rev-vdW-DF2 on r2SCAN+rVV10 geometries run on a-LaAlO3, reaction Al-O + NH3 → Al-NH2 + H-O of one molecule with one Al-O bond, at one 1.76 Å bond picked as typical, with the attacked Al bonded to 4 O, and the leaving O to 2 Al and 1 La at angles of 120° and 134° to the bond (remark: not checked against measurements; a learned potential made the glass; other bonds change too; the search is unsure in glasses with a metal) finished: initial-state energy (molecule next to the bond) referenced to the free gas and the bare glass = 1.88 eV
PBE0-D3(BJ) on r2SCAN+rVV10 geometries run on a-TiSi2O6, one NO molecule, at one cell's bottleneck, in a ring of 2 Ti, 4 Si and 6 O atoms, centred 1.88 Å from the nearest atom of the undisturbed glass, closest contact N to O 2.46 Å (remark: not checked against measurements; a learned potential made the glass; the search can miss sites where the gas takes an electron or reacts; counted from a lower form of the glass) finished: diffusion barrier (highest point on the lowest-barrier path through the glass, relative to the lowest-energy site) = 1.11 eV
HSE06 run on hafnium oxide (space group Pca21, #29), defect pair of Ti incorporated on the Hf sublattice and the H interstitial, charge -2, spin 1/2, about C1 symmetry, nucleus: O with 2 Hf at 2.02 to 2.12 Å and 1 Ti at 2.12 Å, 2.12 Å from the atom with the most spin (remark: the electron may be partly the host's own) finished: ¹⁷O isotropic hyperfine coupling constant = 2.31 MHz, uniaxial hyperfine constant b of the oxygen-17 nucleus (A∥ = a + 2b) = -2.03 MHz, ¹⁷O NQCC = 1.79 MHz, quadrupolar asymmetry parameter ηQ = 0.61, atomic spin population (Voronoi partitioning) = 0.014 electrons, PAW-sphere p spin population of the atom = 0.002 electrons
PBEsol ΔSCF on r2SCAN+rVV10 geometries run on bare (110)-oriented tungsten surface, C atom (in CH3; bonded to 3 H, and to 3 W of the surface; one of 3 alike) of the adsorbed product of the step AlMe* → Al* + Me* (earlier: AlMe3 monomer dissociates at its bond to Me, then the fragment gives Me to the face), coverage 0.88 per nm² (remark: not checked against measurements; the product may have lower forms) finished: vacuum-referenced C 1s BE shift (adsorbate-free substrate's work function added) from the vapor-phase AlMe3 value for C with bonds to 3 H and Al = -0.09 eV